DFT results

formula; space group; functional; ρ_calc [g/cm3]; energy relative to competing phases [meV per atom]
SnCrAsO6; No. 102; r2SCAN+U; 6.10; 28